Compound & Space group & Case & experiment & Theory & Remark & E_vac − E_VBM [eV] \\
\hline
As1 Ir1 Te1 & P2₁/c & (001) surface plane, thickness t = 12.4 Å & - & HSE06 & - & 5.13 \\
LiCaCoH6 & - & (110) film, about 9 Å thick & - & r2SCAN & - & 5.10 \\
C1 F2 Sc2 & P3̄m1 & isolated sheet, 4 ML & - & HSE12s & - & 5.30 \\
Ga1 In1 Te3 & Cc & (010) surface plane, thickness t = 19.2 Å & - & r²SCAN+SOC & - & 5.35 \\
Ag2 Cr2 S6 Si1 & C2/m & (010) surface plane, thickness t = 10.2 Å & - & r2SCAN & not the ground state & 5.40 \\
ZnO & I4cm & (110) surface, 4.5 Å film & ZnO (P63mc): ionisation energy = 8 eV (approximate) & HSE06 & - & 6.50 \\
Mg2 O8 P2 Sr1 & P3̄ & (101̄1) surface plane, thickness t = 11.8 Å & - & r2SCAN & - & 6.68 \\
Al2 Ga2 N1 P3 & P3m1 & (112̄0) surface plane, thickness t = 5.5 Å & - & r2SCAN & - & 5.78 \\
NaSO2Br & P21/m & (010) surface, 11.0 Å film & - & HSE06 & - & 6.88 \\
Br1 F1 Sn1 & P2₁/m & isolated sheet, 2 ML & - & TPSS & doubtful: the cells may differ in a second way, such as a distortion that only some of them made, so their differences needn't come from the stated change & 5.53 \\
O1 Sb1 Se1 & - & isolated sheet & - & LDA & - & 5.01 \\
sodium bifluoride (NaHF₂) & Pnnm & (001) surface plane, thickness t = 10.3 Å & - & BLYP & - & 8.08 \\
Cs2CaClI3 & Immm & (010) surface, 15.1 Å film & - & HSE06 & - & 6.14 \\
Mo1 S2 Se2 W1 & Pmc2₁ & isolated sheet, 2 ML & - & r²SCAN+D3(BJ) & - & 5.36 \\
Cs5 Cu1 Sb2 & R3̄m & (112̄0) surface plane, thickness t = 6.3 Å & - & PBEsol & - & 1.62 \\
silver chloride (AgCl) & P4₂/mnm & (100) surface plane, thickness t = 14.1 Å & AgCl (Fm-3m): ionisation energy = 7.55 eV (UPS) & HSE12 & - & 7.13 \\
Ba2 Bi2 S5 & C2/m & (110) surface plane, thickness t = 9.7 Å & - & HSE06 & - & 4.20 \\
wolframite-type FeVO4 & P2/c & (001) surface, 7.1 Å film & - & HSE06 & not the ground state & 7.46 \\
Cs1 I3 V1 & P6₃/mmc & (101̄0) surface plane, thickness t = 13.8 Å & - & mBEEF & not the ground state & 4.21 \\
Bi2 O6 S1 & C2/c & (001) surface plane, thickness t = 11.7 Å & - & HISS & - & 7.19 \\
Ag1 Ba1 I3 & C2/m & (001) surface plane, thickness t = 20.3 Å & - & rMS-RPBEl & - & 5.23 \\
copper(II) tantalate (CuTa₂O₆) & P1̄ & (001) surface plane, thickness t = 5.9 Å & - & HSE12s & not the ground state & 6.80 \\
GeSiC & I41md & (110) surface, 4.7 Å film & - & PBEsol & - & 3.96 \\
S1 Se1 Sn1 & C2/m & isolated sheet, 1L & - & HSE06+D3 & - & 6.73 \\
Bi2 S4 Sb4 Te5 & Cm & isolated sheet, 1L & - & r²SCAN+D3(BJ) & - & 5.29 \\
Sn3Ge2S5Se5 & Cm & sheet, 1 layer & - & rVV10 & doubtful & 5.98 \\
Ge1 I2 La2 & R3̄m & isolated sheet, 3 ML & - & r²SCAN+D3(BJ)-ATM & - & 5.06 \\
In8 S2 Se3 Te3 & - & isolated sheet & - & HSE06 & doubtful & 6.19 \\
Mn1 S4 Sn1 & P2/m & isolated sheet, 1L & - & HSE06 & - & 6.84 \\
Rb2 Se4 Sn2 Sr1 & C2/m & (100) surface plane, thickness t = 7.9 Å & - & HSE12s & - & 5.03 \\
Cd2 Hg2 S5 Zn1 & I4̄m2 & (100) surface plane, thickness t = 8.1 Å & - & HSE06 & - & 6.30 \\
rhombohedral chromium triiodide & - & isolated sheet, 1L & - & MVS & - & 6.40 \\